First-principles data

Formula, System, Method, Result
gaseous SiO, -, PBE0-D3(BJ), Si-O bond distance 1.51 angstrom
gaseous SiCl3OC(CH3)(CHC(CH3)(O)), -, PBE0-D3(BJ), Si-O bond distance 1.72 angstrom; shortest silicon-chlorine distance 2.060 angstrom; longest Si–Cl bond distance 2.12 angstrom
the gas-phase protolysis SiHCl3 + HCOOH → SiCl3OCHO + H2, -, ωB97X-D3(BJ), "length of the new silicon–oxygen bond in the first reaction product 1.66 angstrom; Mayer bond order of the new Si-O bond in the first product 1.15; Hirshfeld partial charge on the Si atom of the first product 0.41 e; H–H bond distance (new bond, second product) 0.76 angstrom; Mayer bond order (MBO) of the H–H bond formed in the second product 1.00"
intermediate formed during Si–O scission of the SiO2 model cluster Si(OSiH3)2F-OSiH3 by aqueous HF, "3 further explicit waters, etchant at 1 mol/L, associative path; at this point: adduct", B3LYP-D4/C-PCM, r(Si–O_leaving) 1.679 angstrom
first intermediate in the aqueous cleavage of the Si-O bond of Si(NH2)3-OSiH3 (a cluster model of silicon oxynitride) by HF2⁻, "3 further explicit waters, etchant at 1 mol/L, associative path; at this point: adduct", B3LYP-D4/C-PCM, r(Si–O_leaving) 1.696 angstrom; Si–F bond distance (new bond) 1.727 angstrom; ∠(new ligand–central atom–leaving group) 91 °
"the first intermediate in the aqueous cleavage of the Si-O bond of Si-OH at a corner of the cage Si4O6, whose other corners bear H (a cluster model of SiO2) by H3PO4", "3 further explicit waters, etchant at 1 mol/L, associative path; at this point: adduct", B3LYP-D4/C-PCM, r(Si–O_leaving) 1.671 angstrom
first transition state in the aqueous cleavage of the Si-O bond of Si(OH)3-OAs(OH)2 (a cluster model of arsenic-doped oxide) by F⁻, "3 further explicit waters, etchant at 1 mol/L, associative path; at this point: Si-F forms", B3LYP-D4/C-PCM, r(Si–O_leaving) 1.649 angstrom; unsigned wavenumber of the imaginary mode 164 cm^-1; forming Si–F bond distance 2.153 angstrom; angle of the bond being formed to the leaving-group bond 83 °
gaseous SiOF⁻, "singlet, anion of: fluorooxosilicon", ωB97X-D3(BJ), r(Si-O) 1.550 angstrom; r(Si-F) 1.689 angstrom; F–Si–O interatomic angle 110 °
the first transition state in the aqueous cleavage of the Si-O bond of Si(OH)2F-OSi(OH)3 (a cluster model of SiO2) by HF, "3 further explicit waters, etchant at 1 mol/L, associative path; at this point: Si-F forms", B3LYP-D4/C-PCM, r(Si–O_leaving) 1.625 angstrom; unsigned wavenumber of the imaginary mode 200 cm^-1; forming Si–F bond distance 2.253 angstrom; angle of the bond being formed to the leaving-group bond 84 °
the transition state in the aqueous cleavage of the Si-O bond of Si(CH3)3-OSi(OH)3 (a cluster model of a silylated oxide or low-k film) by acid hydrolysis with H3O⁺, "3 further explicit waters, etchant at 1 mol/L, direct path with no adduct; at this point: Si-O forms, Si-O breaks and H transfer", B3LYP-D4/C-PCM, r(Si–O_leaving) 1.891 angstrom; unsigned wavenumber of the imaginary mode 86 cm^-1; forming Si–O bond distance 2.371 angstrom; angle of the bond being formed to the leaving-group bond 178 °
third intermediate in the aqueous cleavage of the Si-O bond of Si(OH)F2-OSiH3 (a cluster model of SiO2) by H2F3⁻, "3 further explicit waters, etchant at 1 mol/L, associative path; at this point: adduct", B3LYP-D4/C-PCM, r(Si–O_leaving) 1.821 angstrom
the second transition state in the aqueous cleavage of the Si-O bond of Si(OCH3)2(CH2OC(O)(CH2CH2CH3))-OCH3 by OH⁻, "3 further explicit waters, etchant at 1 mol/L, associative path; at this point: Si-O breaks and H transfer", B3LYP-D4/C-PCM, r(Si–O_leaving) 2.496 angstrom; unsigned wavenumber of the imaginary mode 110 cm^-1